DFT results

According to DFT-r2SCAN, an O atom (bonded to 3 In and 1 Zn; 2.65 Å from the defect) at interstitial H (charge -1; as H on metal; nearest metals In at 2.0 Å, In at 2.0 Å, Zn at 2.4 Å, Zn at 2.9 Å and In at 3.1 Å) in amorphous InGaZnO4 with a low mass density of 5.53 g cm⁻³ (remark: such values missed their lab check; a learned potential made the glass; usually not the lowest form at this charge) has a ¹⁷O C_Q of 1.97 MHz and an EFG asymmetry parameter η of 0.88.
According to LAK on r²SCAN geometries, an O atom (bonded to 2 In and 2 Ga; 3.89 Å from the defect) at interstitial H (charge -1; as a hydroxyl; nearest metals Ga at 2.3 Å, In at 2.6 Å, Ga at 2.7 Å, In at 3.0 Å and Ga at 3.5 Å) in amorphous In-Ga oxide (In:Ga = 2:1) (remark: such values missed their lab check; a learned potential made the glass; it may ionize in a larger cell; metals trap two of the electrons, and in HSE06 such forms are almost never as stable as charge +1; includes a lasting rearrangement of the glass) has a ¹⁷O C_Q of 4.03 MHz.
At the LAK on r²SCAN geometries level, an O atom (bonded to 1 In, 1 Ga and 1 Zn at 1.81 to 2.17 Å) (the higher in coupling of 2 such) in amorphous indium gallium zinc oxide with an atomic ratio of In:Ga:Zn = 3:1:2 (quenched sample no. 7, free of defects) (remark: such values missed their lab check; a learned potential made the glass) shows a ¹⁷O C_Q of 4.87 MHz.
According to LAK on r²SCAN geometries, an O atom (bonded to 2 In and 1 Ga; 2.77 Å from the defect) at interstitial H (charge -1; as a hydroxyl; nearest metals In at 2.6 Å, In at 2.7 Å, Ga at 2.8 Å, In at 2.8 Å and In at 3.0 Å) in amorphous indium-gallium oxide (1:1 In:Ga) (remark: such values missed their lab check; a learned potential made the glass; the structure isn't a minimum in HSE06; metals trap two of the electrons, and in HSE06 such forms are almost never as stable as charge +1; includes a lasting rearrangement of the glass) has a ¹⁷O C_Q of 4.86 MHz.
At the DFT-r2SCAN level, an O atom (bonded to 3 In and 1 Zn at 2.08 to 2.40 Å) in amorphous In-Zn oxide (In:Zn = 1:2) (defect-free, quenched sample 2) (remark: such values missed their lab check; a learned potential made the glass) shows a ¹⁷O C_Q of 2.65 MHz and an EFG asymmetry parameter η of 0.45.
At the DFT-r2SCAN level, an O atom (bonded to 2 In and 2 Zn; 2.80 Å from the defect) at an O vacancy (charge +2; the missing O was bonded to 2 In, 1 Ga and 1 Zn; nearest metals Ga at 2.0 Å, In at 2.1 Å, In at 2.5 Å, Zn at 2.6 Å and Zn at 3.2 Å) in amorphous In-Ga-Zn oxide (In:Ga:Zn = 4:2:3) (remark: such values missed their lab check; a learned potential made the glass) shows a ¹⁷O C_Q of 3.23 MHz and an EFG asymmetry parameter η of 0.52.
At the DFT-r2SCAN level, an O atom (bonded to 2 In, 1 Ga and 1 Zn; 3.74 Å from the defect) at interstitial H (charge -1; as a hydroxyl; nearest metals Ga at 2.5 Å, Zn at 2.6 Å, Zn at 2.6 Å, In at 2.6 Å and Zn at 2.7 Å) in amorphous indium gallium zinc oxide with an atomic ratio of In:Ga:Zn = 1:1:4 (remark: such values missed their lab check; a learned potential made the glass; it may ionize in a larger cell; metals trap two of the electrons, and in HSE06 such forms are almost never as stable as charge +1) shows a ¹⁷O C_Q of 1.96 MHz and an EFG asymmetry parameter η of 0.18.
According to DFT-r2SCAN, an O atom (bonded to 1 In and 3 Zn; 2.96 Å from the defect) at interstitial H (charge -1; as H on metal; nearest metals Zn at 1.7 Å, In at 1.8 Å, Zn at 2.7 Å, Zn at 2.8 Å and Zn at 2.8 Å) in amorphous In-Zn oxide (In:Zn = 1:1) (remark: such values missed their lab check; a learned potential made the glass; usually not the lowest form at this charge) has a ¹⁷O C_Q of 2.56 MHz and an EFG asymmetry parameter η of 0.73.
At the LAK on r²SCAN geometries level, an O atom (bonded to 1 In and 3 Zn; 3.56 Å from the defect) at an O vacancy (charge 0; the missing O was bonded to 1 In and 3 Zn; nearest metals Zn at 1.7 Å, Zn at 1.8 Å, In at 2.0 Å, Zn at 2.4 Å and In at 3.3 Å) in amorphous In-Zn oxide (In:Zn = 1:3) (remark: such values missed their lab check; a learned potential made the glass; the sign means little, as η is near 1) shows a ¹⁷O C_Q of 2.77 MHz.
At the DFT-r2SCAN level, an O atom (bonded to 2 In and 2 Ga; 2.62 Å from the defect) at interstitial H (charge -1; as a hydroxyl; nearest metals Zn at 2.2 Å, In at 2.4 Å, In at 2.6 Å, Ga at 2.7 Å and Zn at 3.2 Å) in amorphous indium gallium zinc oxide with an atomic ratio of In:Ga:Zn = 4:1:1 (remark: such values missed their lab check; a learned potential made the glass; the structure isn't a minimum in HSE06; metals trap two of the electrons, and in HSE06 such forms are almost never as stable as charge +1; includes a lasting rearrangement of the glass; the sign means little, as η is near 1) shows a ¹⁷O C_Q of 2.23 MHz and an EFG asymmetry parameter η of 0.99.
At the r²SCAN with semicore states level, an O atom (bonded to 2 In, 1 Ga and 1 Zn at 1.93 to 2.32 Å) in amorphous indium gallium zinc oxide with an atomic ratio of In:Ga:Zn = 1:2:1 (quenched sample no. 3, free of defects) (remark: such values missed their lab check; a learned potential made the glass) shows a ¹⁷O C_Q of 3.08 MHz.
According to DFT-r2SCAN, an O atom (bonded to 1 In and 3 Zn; 3.34 Å from the defect) at an O vacancy holding one H (charge +1; as H on metal; the missing O was bonded to 2 In and 2 Zn; nearest metals Zn at 1.8 Å, Zn at 1.9 Å, In at 2.2 Å, In at 2.6 Å and Ga at 3.4 Å) in amorphous indium gallium zinc oxide with an atomic ratio of In:Ga:Zn = 2:1:2 (remark: such values missed their lab check; a learned potential made the glass; the sign means little, as η is near 1) has a ¹⁷O C_Q of -1.92 MHz and an EFG asymmetry parameter η of 0.96.